Computed values

Q³ α-cristobalite SiO<sub>2</sub>(101) surface (4.9 SiOH nm⁻²), band of the symmetric C-H stretch of CH3 bonded to C (2 modes per cell) at the reacting site after the step O-SiMe3* + AlMe2(OiPr) → O-AlMe(OiPr)* + SiMe4 (earlier: SiMe3(NMe2) binds at O-H and loses NMe2 as HNMe2), cell area 1.6 nm²; rev-vdW-DF2 (remark: not checked against measurements; the product may have lower forms); IR intensity per cell from the dynamic dipole normal to the surface 6.8 km/mol